DFT results

Compound & Space group & Theory & Lowest optical phonon at the zone centre (negative if imaginary) [cm⁻¹] \\
\hline
CuPtF6 & P-31c & PBEsol & -60.01 \\